{"compound": "Rh substituting for one Si atom in the outermost atomic layer of Si-terminated Mo3Si(110)", "method": "BEEF-vdW on rescaled rev-vdW-DF2 geometries", "remark": "the same calculation in rev-vdW-DF2 missed its lab check on pure metals", "substitutional energy of Rh at the Si site (μ_Rh and μ_Si from the pure solids) [eV]": 1.45, "segregation energy relative to the equivalent site 3.2 Å below the surface (negative if this site is favored) [eV]": 0.18}
{"compound": "substitutional In at a site 2.5 Å below the Mo(111) surface", "method": "RPBE on rescaled rev-vdW-DF2 geometries", "remark": "the same calculation in rev-vdW-DF2 missed its lab check on pure metals", "formation energy of substitutional In at the Mo site relative to InH3(g) − 3/2 H2(g) and Mo(s) [eV]": -0.04, "segregation energy relative to the equivalent site 5.2 Å below the surface (negative if this site is favored) [eV]": 0.11}
{"compound": "H in place of one Pt atom 4.6 Å below the Pt(111) surface", "system": "H sits at the side of the vacancy, whose formation is included", "method": "rev-vdW-DF2", "remark": "this method missed its lab check on pure metals", "substitutional formation energy of H on the Pt site relative to ½ H2(g) and bulk Pt [eV]": 0.68}
{"compound": "I in place of one Ni atom 4.3 Å below the Al-terminated NiAl(100) surface", "method": "rev-vdW-DF2", "remark": "this method missed its lab check on pure metals; the clean slab may be magnetic", "E_sub (I from HI(g) − ½ H2(g), Ni to FM bulk Ni) [eV]": 5.68}
{"compound": "B-for-W substitution in amorphous Ru46W28N26", "system": "averaged over sites", "method": "r²SCAN", "remark": "not checked against measurements; a learned potential made the glass; only 2 sites gave a value", "site-substitution energy against elemental bulk B and W [eV]": 1.27}
{"compound": "Ni/Si-terminated NiSi(010) with one Ni atom 0.1 Å below the surface replaced by Sb", "system": "lattice constants ordered b < a < c, antimony displaced from the site upon relaxation", "method": "rev-vdW-DF2", "remark": "this method missed its lab check on pure metals", "E_f(Sb_Ni) vs. SbH3(g) − 3/2 H2(g) and FM solid Ni [eV]": -1.27, "segregation energy relative to the equivalent site 5.0 Å below the surface (negative if this site is favored) [eV]": -4.35}
{"compound": "TiN(100) with one Ti at 0.2 Å depth replaced by Mn", "method": "rev-vdW-DF2", "remark": "this method missed its lab check on pure metals", "E_sub (vs. free Mn atom and solid Ti) [eV]": -0.83, "segregation energy relative to the equivalent site 4.2 Å below the surface (negative if this site is favored) [eV]": -0.35}
{"compound": "Hf on one top-plane N site of the N-terminated ε-TaN(10-11) surface", "system": "Hf moves off-site on relaxation", "method": "r2SCAN+rVV10 on rescaled rev-vdW-DF2 geometries", "remark": "the same calculation in rev-vdW-DF2 missed its lab check on pure metals", "defect formation energy of substitutional Hf at N site, referenced to elemental solid Hf and gaseous NH3 minus 3/2 H2 [eV]": 3.12}
{"compound": "Pd substituting for one Ir atom at a depth of 0.8 Å in Si-terminated IrSi(011)", "system": "axes chosen so that b < a < c", "method": "RPBE on rescaled rev-vdW-DF2 geometries", "remark": "the same calculation in rev-vdW-DF2 missed its lab check on pure metals", "substitutional energy of Pd at the Ir site (μ_Pd and μ_Ir from the pure solids) [eV]": -0.27, "segregation energy relative to the equivalent site 3.5 Å below the surface (negative if this site is favored) [eV]": -0.20}
{"compound": "Si on Cu's site in amorphous Cu50Zr50", "system": "mean over sites", "method": "RPBE on r2SCAN geometries", "remark": "not checked against measurements; a learned potential made the glass", "site-substitution energy against elemental bulk Si and Cu [eV]": -1.32}
{"compound": "substitutional Zn on the Si site 0.5 Å below the Si/Ti-terminated C54-TiSi2(131) surface", "system": "indices refer to a cell with a < b < c", "method": "BEEF-vdW on rescaled rev-vdW-DF2 geometries", "remark": "the same calculation in rev-vdW-DF2 missed its lab check on pure metals", "substitutional energy of Zn at the Si site (μ_Zn and μ_Si from the pure solids) [eV]": 0.45, "segregation energy relative to the equivalent site 4.6 Å below the surface (negative if this site is favored) [eV]": -0.69}
{"compound": "Pd in place of one Al atom 5.5 Å below the Al-terminated γ-TiAl(110) surface", "system": "indices of the four-atom cell", "method": "r2SCAN+rVV10 on rescaled rev-vdW-DF2 geometries", "remark": "the same calculation in rev-vdW-DF2 missed its lab check on pure metals; the slab may have a lower magnetic state", "substitutional energy of Pd at the Al site (μ_Pd and μ_Al from the pure solids) [eV]": -0.20}
{"compound": "Sb-for-Ru substitution in amorphous Ru72B28", "system": "averaged over sites", "method": "RPBE on r2SCAN geometries", "remark": "not checked against measurements; a learned potential made the glass", "site-substitution energy against elemental bulk Sb and Ru [eV]": 0.75}
{"compound": "In-for-Nb substitution in amorphous NbN", "system": "averaged over sites", "method": "RPBE on r2SCAN geometries", "remark": "not checked against measurements; a learned potential made the glass", "site-substitution energy against elemental bulk In and Nb [eV]": 3.31}
{"compound": "Rh in place of one Al atom 5.8 Å below the Al-terminated RuAl(100) surface", "method": "rev-vdW-DF2", "remark": "this method missed its lab check on pure metals", "substitutional energy of Rh at the Al site (μ_Rh and μ_Al from the pure solids) [eV]": 2.19}
{"compound": "substitutional Rh at a site 1.8 Å below the Cu(100) surface", "method": "r2SCAN+rVV10 on rescaled rev-vdW-DF2 geometries", "remark": "the same calculation in rev-vdW-DF2 missed its lab check on pure metals", "substitutional energy of Rh at the Cu site (μ_Rh and μ_Cu from the pure solids) [eV]": 0.04, "segregation energy relative to the equivalent site 5.4 Å below the surface (negative if this site is favored) [eV]": 0.06}